## clean RuAl(110) slab, Cl atom (bonded to Ta) of intact adsorbed TaCl5, surface concentration Γ = 1.00 nm⁻²
r2SCAN+rVV10 results
remark: at best metastable, as a reacted form is lower
bond length Cl-Ta: 2.37 Å
height above the adsorbate-free surface's top heavy atom: 4.7 Å